DFT results

formula & symmetry & case & method & remark & result \\
\hline
quartz-type GeO$_2$ & - & Si$_{Ge}$ center, charge 0 & r2SCAN & such values missed their lab check & initial-state O 1s core-level binding-energy shift relative to the perfect crystal, averaged over 4 atoms 1.6 Å from the defect center -0.25 eV; initial-state Ge 2p core-level binding-energy shift relative to the perfect crystal, averaged over 4 atoms 3.1 Å from the defect center 0.02 eV; initial-state O 1s core-level binding-energy shift relative to the perfect crystal, averaged over 4 atoms 3.4 Å from the defect center -0.04 eV; initial-state O 1s core-level binding-energy shift relative to the perfect crystal, averaged over 2 atoms 3.6 Å from the defect center -0.04 eV; initial-state O 1s core-level binding energy shift relative to the pristine crystal for an atom 4.0 Å from the defect center -0.01 eV \\
GeNb$_3$S$_6$ & P6$_3$/mcm & r2SCAN structure & r2SCAN + SOC & - & mean Fermi velocity v$_F$ 3.83 ×10⁵ m/s \\
SiHSiH_ads on ruthenium (10$\bar{1}$5) & - & - & rev-vdW-DF2 & an adsorbate has partly split & shortest Si-Ru distance (adsorbate Si, surface Ru) 2.43 Å; Si–H bond length in the adsorbate 1.50 Å; silicon–silicon bond length in the adsorbate 2.90 Å \\
amorphous ternary oxide containing indium and zinc in a mole ratio of 1 to 3 & - & O atom (bonded to 4 Zn; 3.33 Å from the defect) at an O vacancy (charge 0; the missing O was bonded to 1 In and 3 Zn; nearest metals Zn at 1.4 Å, Zn at 1.8 Å, In at 2.0 Å, Zn at 2.5 Å and Zn at 3.1 Å) & HSE06 on r2SCAN geometries & such values missed their lab check; a learned potential made the glass; the structure isn't a minimum in HSE06 & ¹⁷O quadrupolar coupling constant C_Q -2.34 MHz \\
monoclinic (P21/c) Hf0.5Zr0.5O2 with Ti on 9.38% of the cation sites & - & stress-free, one quasi-random Zr15Hf14Ti3O64 cell & HSE06 on r2SCAN+rVV10 geometries & not checked against measurements & relative energy (polar Pca2_1 phase = 0) -65.8 meV per formula unit \\
an adlayer of CH3 on Si/Ti-terminated C54-TiSi2(131) (axes a < b < c) & - & 1.11 nm² cell & RPBE//rev-vdW-DF2 & not checked against measurements; the surface itself rearranges; at best metastable in rev-vdW-DF2 & average adsorption energy per adsorbate at a coverage of 11.8 nm⁻² (negative if bound) -0.94 eV \\
polar orthorhombic ZrO$_2$ (space group 29) with cation-site Al at 6.25% and compensating O vacancies on 1.56% of the O sublattice & - & (001) film at -2% biaxial strain, one quasi-random Zr30Al2O63 cell, single domain, axis 1 the long one and 3 along the polarization as counted from fluorite & r2SCAN+rVV10 & functionals disagree widely & clamped-ion piezoelectric constant e33 0.61 C/m2; internal-strain contribution to the piezoelectric constant e33 -1.34 C/m2 \\
wurtzite Zn$_{0.67}$Mg$_{0.33}$O doped with Al (4.17% of cation sites), charge-compensated by cation vacancies (2.08% of cation sites) & - & stress-free, one quasi-random Zn29Mg16Al2O48 cell & LDA & not checked against measurements & unit-cell dimension a 3.200 Å; c-axis lattice constant 5.103 Å \\
sodium adatom on a free-standing trigonal-prismatic (2H) WSe$_2$ monolayer & - & - & rev-vdW-DF2 & depends on the cell's size; not checked against measurements & binding energy of the free neutral atom to the sheet (positive if bound) 0.75 eV \\
dimerized Si(100)-(2×1) with one terminal Si-H bond per dimer atom & - & etch step (*Si)2(*SiH)Si(CH3) + HCl(g) → (*Si)2SiCl(CH3) + *SiH2 (HCl breaking the Si-Si dimer bond), 1.18 nm² cell & RPBE//r2SCAN+rVV10 & not checked against measurements & energy of adsorption before reaction (negative = favourable) 0.06 eV; ΔE$_{rxn}$ from isolated reactants to product 0.08 eV \\
Cl transfer to the surface (SiH$_3$Cl* → SiH$_3$* + Cl*) on the Si-terminated (112) slab of tetragonal MoSi$_2$ with a preadsorbed O layer of 12.1 atoms nm⁻² & - & 1.24 nm² cell & harmonic transition-state theory on rev-vdW-DF2 & this method missed its lab check on clean surfaces' barriers; the surface itself rearranges; the layer has a lower arrangement that the search missed; may include a further rebuilding of the surface & log₁₀ of the forward rate constant k$_f$ (s⁻¹) at 200 °C -0.6; log₁₀ of the forward rate constant k$_f$ (s⁻¹) at 300 °C 1.7; log₁₀ of the forward rate constant k$_f$ (s⁻¹) at 400 °C 3.3; log10 of the backward rate constant in site⁻¹ s⁻¹ at 300 °C and unit coverages 2.6 \\
anion dissociation (PHBr⁻ → PBr⁻ + H, gas phase) & - & - & ωB97M-V//ωB97X-D3(BJ) & not checked against measurements & dissociation energy (T = 0 K) 3.37 eV \\
CsCl-type AgSc & - & - & TASK & not checked against measurements & ρ₀λ product (constant mean free path approximation) 9.70 ×10⁻¹⁶ Ω m² \\
4H-CSi & - & Rh$_{C}$ center, 4H polytype, quasi-cubic (k) C site, charge +1 & r2SCAN & - & Rh displacement from the ideal lattice site 0.46 Å \\
AlH(CH$_3$)$_2$* dissociation to AlH(CH$_3$)* and CH$_3$* on the Al-terminated θ-CuAl$_2$(001) surface at an acac precoverage of 2.2 nm⁻² & - & 1.83 nm² cell, acac: acetylacetonate & harmonic transition-state theory on RPBE//rev-vdW-DF2 & the layer has a lower arrangement that the search missed; the surface itself rearranges; counts from the reactant's rearranged layer & log10 γ (reaction probability per gas-phase collision with the surface, no blocking by the layer, 300 °C) -5.9 \\
w-Ga$_{0.583}$Y$_{0.417}$N with a 180° domain wall on (10$\bar{1}$0) & - & the zigzag inversion boundary IDB*, one random arrangement of 216 sites & HSE06 on r2SCAN+rVV10 geometries & not checked against measurements; the walls aren't all flat & DW energy 137 mJ/m²; average Peierls-type barrier for one-step motion of a flat domain wall 214 mJ/m² \\
amorphous HfO$_2$ film on amorphous InGaZnO$_4$ & - & Hf atom (bonded to 7 O at 2.08 to 2.33 Å; 5.7 Å into the amorphous HfO2 from the interface) in a stack & r2SCAN ΔSCF on HSE06 geometries & atoms' shifts narrowly missed their lab check; one small model of the interface; the frozen core made Hf's shifts 21% too large in test molecules & ΔBE(Hf 4f) vs. the amorphous HfO$_2$ interior mean 0.18 eV \\
indium gallium zinc oxide (InGaZnO4) & P2/m & Tc dopant on a Ga site, Ga and Zn ordered in rows, charge +2, spin 1, about Cs symmetry, nucleus: O with 1 Tc at 1.78 Å and 2 Zn at 2.09 Å, 1.78 Å from the atom with the most spin & HSE06 & - & ¹⁷O Fermi contact term -4.18 MHz; electron–nuclear dipolar coupling constant T for ¹⁷O (A∥ = A$_{iso}$ + 2T) -11.8 MHz; C$_Q$(¹⁷O) 5.75 MHz; electric field gradient asymmetry parameter 0.46; local spin population from Voronoi analysis 0.109 electrons; net s-electron spin within the atom's projector augmented-wave sphere 0.001 electrons \\
amorphous InGaZnO_x (In/Ga/Zn molar ratio 2/2/1) & - & In atom (bonded to 6 O; 3.49 Å from the defect) at interstitial H (charge +1; as a hydroxyl; nearest metals Zn at 2.4 Å, In at 2.6 Å, In at 2.7 Å, Zn at 2.8 Å and Ga at 2.9 Å) & HSE06 on r2SCAN geometries & such values missed their lab check, which had only other elements; a learned potential made the glass & quadrupole coupling constant C_Q of ¹¹⁵In -173 MHz \\
gas-phase ion-pair formation e⁻ + Mo(NtBu)2(NMe2)2 → Mo(NtBu)(NMe2)2⁻ + NtBu⁺ (rearranged) + e⁻ & - & - & r2SCAN-D4//ωB97X-D3(BJ) & not checked against measurements; the double hybrid and the other functionals disagree & thermodynamic threshold (T = 0 K) 10.25 eV \\
clean TiN(100) & - & acetic acid adsorbed, 1.16 nm² cell & r2SCAN+rVV10 & its electronic state is in doubt & d(O_ads–Ti_surf), shortest 2.17 Å; d(H_ads–N_surf), shortest 1.56 Å; largest O-H bond stretch on adsorption 9 %; total Bader charge of the adsorbed molecule -0.11 e \\
cubic AlP & - & Si$_{P}$ center, charge -1 & HSE06 & - & Si self-force constant (same in all directions) 13.5 eV/Å² \\
hydrogenated amorphous carbon (a-C:H) with 36% H (modelled as C96H54) & - & one CO2 molecule & r2SCAN on r2SCAN+rVV10 geometries & not checked against measurements; the glass is a bond-switching model; for the intact gas, which may also react with the glass & overall permeation barrier along the optimal minimum-energy path (MEP) through the glass, referenced to the isolated gas species (5-cell median) 2.25 eV; migration barrier from the lowest-energy site to the highest saddle point on the most favorable path through the glass, median across 5 simulation cells 1.84 eV \\
gas-phase dissociative electron attachment e⁻ + GaF3(NHMe2) → GaF3⁻ + HNMe2 & - & - & B2GP-PLYP-D3(BJ)//ωB97X-D3(BJ) & not checked against measurements & thermodynamic threshold (T = 0 K) 0.08 eV \\